First-principles data

Crystal & Case & Theory & Remark & Change in atomic-sphere s occupancy Δn$_s$ (same atom, with the defect minus without) \\
\hline
low-density amorphous InGaZnO$_4$ (5.53 g/cm³) & In atom (with a share of the trapped electrons; neighbours O at 2.08, 2.12, 2.13 and 2.22 Å; nearest metal In at 2.88 Å; 3.37 Å from the defect) at interstitial H (charge -1; as a hydroxyl; nearest metals In at 2.5 Å, Ga at 2.5 Å, Ga at 2.6 Å, Zn at 2.6 Å and In at 3.1 Å) & r2SCAN & a learned potential made the glass; metals trap two of the electrons, and in HSE06 such forms are almost never as stable as charge +1; includes a lasting rearrangement of the glass & 0.05 \\